monoclinic ZrO$_{2}$, Ir at the Zr position, charge +3, spin 2, about C1 symmetry, nucleus: O with 1 Ir at 1.92 Å and 2 Zr at 2.15 to 2.16 Å, 1.92 Å from the atom with the most spin | r2SCAN on HSE06 geometries (remark: in a test radical the isotropic part was over 25% off the all-electron value) | ¹⁷O isotropic hyperfine coupling constant -4.92 MHz | axial component of the ¹⁷O hyperfine tensor, (A∥ − A$_{iso}$)/2 -4.65 MHz
monoclinic HfO$_{2}$ (space group P2$_{1}$/c, no. 14), N at an interstitial site next to Ti at the Hf position, charge 0, spin 1/2, about C1 symmetry, nucleus: O with 1 Ti at 2.04 Å and 2 Hf at 2.04 Å, 2.61 Å from the atom with the most spin | r2SCAN on HSE06 geometries (remark: this charge is never the stable one; in a test radical the isotropic part was over 25% off the all-electron value) | ¹⁷O isotropic hyperfine coupling constant -8.67 MHz | axial component of the ¹⁷O hyperfine tensor, (A∥ − A$_{iso}$)/2 -4.46 MHz
alpha-Al2O3 (space group R-3c), Ca on Al's site next to Ge on Al's site, charge -1, spin 1/2, about C3 symmetry, nucleus: O with 2 Al at 1.82 to 1.84 Å, 1 Ge at 2.02 Å and 1 Ca at 2.29 Å, 2.02 Å from the atom with the most spin, mean of 3 alike | DFT-HSE06 (remark: this charge is never the stable one) | ¹⁷O isotropic hyperfine coupling constant -62.3 MHz | axial component of the ¹⁷O hyperfine tensor, (A∥ − A$_{iso}$)/2 -10.5 MHz | nuclear quadrupole coupling constant of ¹⁷O 3.97 MHz | asymmetry parameter of the electric-field-gradient (EFG) tensor 0.56 | Voronoi atomic spin population ρ 0.062 electrons | s-projected spin magnetization within the atom's PAW sphere 0.007 electrons
ordered Hf$_{0.5}$Zr$_{0.5}$O$_{2}$ (space group Pc, no. 7), Ti at the Hf position next to Al at the Hf position, polar orthorhombic phase, Hf and Zr in alternate (001) planes, charge -2, spin 1/2, about C1 symmetry, nucleus: O with 2 Zr at 2.09 to 2.22 Å, 1 Al at 2.10 Å and 1 Ti at 2.12 Å, 2.12 Å from the atom with the most spin | DFT-HSE06 | ¹⁷O isotropic hyperfine coupling constant 2.42 MHz | axial component of the ¹⁷O hyperfine tensor, (A∥ − A$_{iso}$)/2 -2.10 MHz | Voronoi atomic spin population ρ 0.016 electrons | integrated p spin density inside the atomic PAW sphere 0.002 electrons
monoclinic Ga$_{2}$O$_{3}$, Mg at the Ga position next to Hf at the Ga position, charge +1, spin 1/2, on the Ga site with 6 O at a mean 2.00 Å and the Ga site with 6 O at a mean 2.00 Å, about C1 symmetry, nucleus: O with 3 Ga at 1.84 to 1.96 Å, 3.03 Å from the atom with the most spin | r2SCAN on HSE06 geometries (remark: in a test radical the isotropic part was over 25% off the all-electron value) | ¹⁷O isotropic hyperfine coupling constant -7.22 MHz | axial component of the ¹⁷O hyperfine tensor, (A∥ − A$_{iso}$)/2 -7.40 MHz